Calculated properties

Compound, Symmetry, Functional, Heat of formation [eV per atom]
SnSrBr6, "Fm-3m, No. 225", SevenNet-0 (machine-learned potential), -1.26
CuNa5SbAs, "R3m, No. 160", PET-MAD-S 1.6 (machine-learned potential), -0.47
Ni2NbSi2, "I4/mmm, No. 139", N12, -0.82
GaPtLaMg2, "I4mm, No. 107", GGA-PBEsol, -0.63